DFT results

Formula; Space group; Method; Remark; Mixing enthalpy with respect to Cmm2 Ge5Si2C and Cmm2 Ge5Sn2C [meV per atom]
Ge5SnSiC; Cm; GFN1-xTB (tight binding); doubtful: it includes the strain energy of another functional's geometry; -20.83